DFT results

Formula & Space group & expt. & Theory & Result \\
\hline
Ga2TeSeS & Cc & - & r2SCAN+rVV10 & magnitude of e²qQ/h at the S site 17.9 MHz; highest pure quadrupole resonance frequency of sulfur 9.06 MHz \\
C4H10SeSn & P21/c & - & r2SCAN+rVV10 shifted to the HSE06 gap & refractive index n along [010] at λ = 589 nm 1.80; 589 nm refractive index for polarization 43° off the c-axis 1.81; refractive index at 589 nm for light polarized at 37° to a 1.89 \\
CaY2O4 & Fd-3m & - & r2SCAN + SOC & r2SCAN E_g w/ SOC 4.80 eV \\
Y5Rh2Cu & I4/mcm & - & DFT (r2SCAN) & Re ε_r at 633 nm wavelength -2.4; imaginary dielectric function ε_2(633 nm) 18 \\
Ca2RhP & R3m & - & r2SCAN+rVV10 & volume-normalized absorption cross section of a small nanosphere in water (400–700 nm) 38 μm²/μm³; volume-normalized absorption cross section of a small nanosphere in water (700–1350 nm) 5.9 μm²/μm³ \\
ScFeC2 & Amm2 & - & DFT (r2SCAN) & shortest C–C bond length 1.40 Å; Fe–C nearest-neighbor distance 1.91 Å; Sc–C nearest-neighbor distance 2.43 Å \\
RbAg2ReBr8 & P-1 & - & r2SCAN+rVV10 & formation energy -0.65 eV atom⁻¹ \\
MoRh2Pt & Amm2 & - & DFT (r2SCAN) & C44 131 GPa; C55 98.1 GPa; C66 95.6 GPa \\
Hf2Pt & I4/mmm & - & DFT (r2SCAN) & average partial charge on platinum by Bader partitioning -1.81 e \\
Pt3In2Sn2 & C2/m & - & DFT (r2SCAN) & theoretical band gap in the presence of spin-orbit coupling 0.00 eV \\
GaTi4N2S & P-6m2 & - & DFT (r2SCAN) & n(Ga 4s) per atom summed over filled states 1.2; occupied Ga 4s band centre relative to E_F -6.34 eV; n(Ga 4p) per atom summed over filled states 2.3; occupied Ga 4p band centre relative to E_F -2.83 eV; n(Ti 3d) per atom summed over filled states 2.7; occupied Ti 3d band centre relative to E_F -2.97 eV \\
CeRhPbH2 & P63/mmc & - & DFT (r2SCAN) & theoretical band gap in the presence of spin-orbit coupling 0.00 eV \\
Sc2Ni3B6 & Cmmm & - & DFT (r2SCAN) & electronic DOS at the Fermi energy 0.40 per eV per atom \\
La2Rh3IrSb4 & P-4m2 & - & DFT (r2SCAN) & on-site magnetic moment m_Ir 0.31 μB \\
AgCuGeF6 & P-31c & - & DFT (r2SCAN) & average atomic basin volume of silver from Bader analysis 20.6 Å3; average atomic basin volume of copper from Bader analysis 13.8 Å3; average atomic basin volume of germanium from Bader analysis 5.5 Å3; average atomic basin volume of fluorine from Bader analysis 14.1 Å3 \\
lanthanum sulfofluoride (LaSF) & P-6m2 & LaSF (P4/nmm): refractive index 2.06 (at 589 nm, middle principal value) & r2SCAN shifted to the HSE06 gap & n(E ⊥ c) at 589 nm 2.35; refractive index n in the crystallographic c direction at λ = 589 nm 2.42 \\